{"compound": "Ba6RhAu2S", "space_group": "R3", "method": "r2SCAN meta-GGA", "mean Bader atomic volume of barium [Å³]": 37.2, "mean Bader atomic volume of rhodium [Å³]": 44.9, "mean Bader atomic volume of gold [Å³]": 52.8, "mean Bader atomic volume of sulfur [Å³]": 38.6}